DFT results

| Crystal | Space group | System | Theory | Remark | Result |
|---|---|---|---|---|---|
| zincblende SiGe | F-43m | sulfur substitutional on silicon, ordered compound, not a random alloy, M<sub>tot</sub>(q = +1) = 1 μB, M<sub>tot</sub>(q = 0) = 0 μB | DFT-HSE06 | - | mass-weighted displacement ΔQ between the charge states (+1/0) 0.54 amu^½ Å; largest displacement of an atom between the charge states (+1/0) 0.01 Å |
| Si-I | - | pair made of a substitutional indium dopant and a substitutional boron dopant, net magnetization 0 μB (q = 0), 1 μB (q = -1) | DFT-HSE06 | the spin is unsure | mass-weighted displacement ΔQ between the charge states (0/-1) 1.97 amu^½ Å; largest displacement of an atom between the charge states (0/-1) 0.17 Å |
| monoclinic HfO<sub>2</sub> | - | lutetium substitutional on hafnium, net magnetization 2 μB (q = +1), 1 μB (q = 0) | DFT-HSE06 | the same atoms are lower as another defect | mass-weighted displacement ΔQ between the charge states (+1/0) 3.05 amu^½ Å; largest displacement of an atom between the charge states (+1/0) 0.15 Å |
| β-Si<sub>3</sub>N<sub>4</sub> | P6<sub>3</sub>/m | germanium substitutional on silicon, net magnetization 1 μB (q = -1), 0 μB (q = -2) | DD-r²SCAN | one charge is never the lowest (negative U); it has rearranged away from the named sites | mass-weighted displacement ΔQ between the charge states (-1/-2) 13.77 amu^½ Å; largest displacement of an atom between the charge states (-1/-2) 1.56 Å |
| quartz (SiO<sub>2</sub>) | P3<sub>2</sub>21 | phosphorus substitutional on oxygen, net magnetization 0 μB (q = +5), 1 μB (q = +4) | DD-r²SCAN | it has rearranged away from the named sites; an unsure charge correction | mass-weighted displacement ΔQ between the charge states (+5/+4) 6.18 amu^½ Å; largest displacement of an atom between the charge states (+5/+4) 0.64 Å |
| diamond-cubic Ge | Fd-3m | pair made of a substitutional silicon dopant and a substitutional nitrogen dopant, net magnetization 0 μB (q = +1), 1 μB (q = 0) | HISS | - | mass-weighted displacement ΔQ between the charge states (+1/0) 6.48 amu^½ Å; largest displacement of an atom between the charge states (+1/0) 0.59 Å |
| β-Ga2O3 | C2/m | C on O's site, on the O site with 3 Ga neighbours at a mean 1.87 Å, net spin 0 μB at charge 0 and 1 μB at charge -1 | HISS | - | mass-weighted displacement ΔQ between the charge states (0/-1) 4.10 amu^½ Å; largest displacement of an atom between the charge states (0/-1) 0.63 Å |
| alpha-Al2O3 | R-3c | Ru on Al's site, net spin 1 μB at charge -2 and 2 μB at charge -3, in a metastable form at charge -2 | HISS | one charge is never the lowest (negative U) | mass-weighted displacement ΔQ between the charge states (-2/-3) 3.88 amu^½ Å; largest displacement of an atom between the charge states (-2/-3) 0.31 Å |
| wurtzite GaN | P63mc | Ge on N's site, net spin 2 μB at charge +1 and 1 μB at charge 0 | DD-r²SCAN | - | mass-weighted displacement ΔQ between the charge states (+1/0) 1.62 amu^½ Å; largest displacement of an atom between the charge states (+1/0) 0.10 Å |
| 4H-SiC | P6<sub>3</sub>mc | silicon–carbon divacancy, on the hexagonal site of Si and the quasi-cubic site of C, magnetic moment 2 μB at charge 0 and 1 μB at charge -1, metastable configuration at charge -1 | DD-r²SCAN | the spin is unsure | mass-weighted displacement ΔQ between the charge states (0/-1) 0.88 amu^½ Å; largest displacement of an atom between the charge states (0/-1) 0.06 Å |
| O-vacancy defect near the interface of an amorphous Al<sub>2</sub>O<sub>3</sub> film on amorphous InGa<sub>3</sub>Zn<sub>2</sub>O<sub>8</sub> | - | interface 2, depth 1.9 Å into a-Al<sub>2</sub>O<sub>3</sub>, 2 aluminum neighbors | DFT-HSE06 | one site in one model; one charge is only metastable; not converged with the cell's size; this method missed its lab check; includes rebonding | mass-weighted displacement ΔQ between the charge states (+1/0) 12.4 amu^½ Å |
| InGaZnO<sub>4</sub> | P2/m | nitrogen substitutional on oxygen, cation-ordered structure, O site coordinated by 2 Ga + 2 Zn (mean distance 1.99 Å), total magnetic moment 2 μB for q = +3 and 1 μB for q = +2 | DFT-HSE06 | one charge is never the lowest (negative U); the spin is unsure; an unsure charge correction | mass-weighted displacement ΔQ between the charge states (+3/+2) 5.19 amu^½ Å; largest displacement of an atom between the charge states (+3/+2) 0.41 Å |
| interstitial H near the interface of pseudomorphic Si0.75Ge0.25 on Si(001) | - | 6.8 Å into the Si from interface 1, bonded to 2 Si at charge +1, bonded to 1 Si at charge -1 | DFT-HSE06 | one site in one model; this method missed its lab check; includes rebonding | mass-weighted displacement ΔQ between the charge states (+1/-1) 4.8 amu^½ Å |
| HfZrO<sub>4</sub> | Pc | gallium substitutional on hafnium, spin-polarized, total moment 2 μB at charge state +1 and 1 μB at charge state 0, not the lowest-energy structure but a metastable one at charge state 0 | DFT-HSE06 | the same atoms are lower as another defect | mass-weighted displacement ΔQ between the charge states (+1/0) 3.36 amu^½ Å; largest displacement of an atom between the charge states (+1/0) 0.24 Å |